Simulation summary

Formula  Space group  Method  Remark  Result
WNbB2  Amm2  MACE-MPA-0 (machine-learned potential)  -  volume per atom 11.0 Å3/atom
K4NiP2  R-3m  DFT-r2SCAN  not the ground state  average electron effective mass 1.27 m_0